When the recoil ejection of Si(OH) from the surface of rearranged form of amorphous SiO2 with OH (kick along the outward normal to the group Si(OH) as a whole, which has 3 Si-O bonds to the surface and whose Si lies 1.69 Å below the highest atom, 1.45 nm² cell at 0 K) is calculated with r2SCAN molecular dynamics (remark: not checked against measurements; a learned potential made the glass), the estimated outward kinetic energy E_k retained by Si(OH) after ejection by a recoil of 25.65 eV is 2.34 eV and the estimated outward kinetic energy E_k retained by Si(OH) after ejection by a recoil of 27.75 eV is 5.90 eV. When the reaction H2O(g) → OH* + H* (dissociative adsorption; OH goes to the Ga atom and H to the As atom) at a threefold atom at the trench's edge and the dimer atom that it bears (bare Ga and bare As) on clean GaAs(001)-β2(2×4) (2.55 nm² cell) is calculated with rev-vdW-DF2//r2SCAN+rVV10 (remark: not checked against measurements), the binding energy before reaction (negative if bound) is -0.67 eV and the product energy referenced to the separated reactants is -0.38 eV. When the band of the skeletal bend at C bonded to O, two Ru and W (mixed with the skeletal bend at Ru bonded to C, O and 9 Ru; the 3rd highest in wavenumber of 3 such; one mode per cell) at the reacting site after the step W(CO)6 → W(CO)5* + CO* on bare Ru(0001) (1.0 nm² cell) is calculated with r2SCAN+rVV10 (remark: such values missed their lab check in r2SCAN+rVV10; the product may have lower forms), the harmonic frequency is 353 cm⁻¹. We ran ωB97M-V/SMD//B3LYP-D4 on Ge–Si bond cleavage in GeH(OH)2-SiH3 (a cluster model of SiGe) by aqueous F⁻ in the presence of NH4⁺ (3 additional explicit water molecules, 1 M preassociated etchant, associative pathway) (remark: this method missed its lab check; ωB97M-V's barriers for Ge and SiGe are far above those from measured etch rates) and found that its gas-phase electronic energy component of the Gibbs free energy of activation at 25 °C is 68.1 kJ mol⁻¹, its continuum solvation contribution to the Gibbs energy of activation at 25 °C is 6.7 kJ mol⁻¹, its zero-point component ΔE_ZPE of the Gibbs activation energy at 25 °C is 6.9 kJ mol⁻¹, its thermal enthalpy contribution to the Gibbs free energy of activation at 25 °C is -2.2 kJ mol⁻¹ and its entropic component of the activation free energy (−TΔS, 25 °C) is 58.0 kJ mol⁻¹.